DFT results

jeppeite (K2Ti6O13) (C2/m) was studied in r²SCAN, where its total magnetic moment per atom equals 0.00 μ_B/atom. Na$_{2}$TaNbO$_{6}$ (R3) was studied in r²SCAN, where its total magnetic moment per atom equals 0.00 μ_B/atom.